Simulation summary

Nb3Bi [Pm-3n] was studied in DFT (PBE), where its average volume per atom equals 19.4 Å3/atom.